DFT results

Compound & Space group & Method & Remark & Pugh ratio (K/G) & Longitudinal speed of sound [km s⁻¹] & Speed of sound (transverse waves) [km s⁻¹] & Debye sound velocity vD [km s⁻¹] & θ_Debye [K] & κ_min [W/(m·K)] \\
\hline
BaNi2In & R-3m & r2SCAN & metallic, and in good metals electrons carry most of the heat & 2.79 & 3.68 & 1.81 & 2.03 & 212 & 0.50 \\
RbHf2Br9 & P2/c & r2SCAN+rVV10 & - & 1.74 & 2.22 & 1.26 & 1.41 & 131 & 0.26 \\